At the ωB97M-V without VV10//ωB97X-D3(BJ) level, gaseous Ga(OEt)3 (name: triethoxogallium) (remark: not checked against measurements) shows a mean static electronic polarizability of 16.9 Å³. At the PBEsol ΔSCF on r2SCAN+rVV10 geometries level, a Ta atom (bonded to H and 5 Cl) of intact adsorbed TaCl5 on dimerized Si(100) (2×1) with a monolayer of H, one on each dimer atom (adsorbed at a surface density of 0.85 × 10¹⁴ per cm²) (remark: its lab check passed, but had no case like this; its calibration, in a metal, may not carry over; less sure, as electrons probably drifted into a level that the hole pulls down; less sure for a transition metal in a compound) shows a core-level Ta 4f7/2 binding energy (from the vacuum level of the adsorbate-free surface, calibrated to one measured line) of 30.97 eV.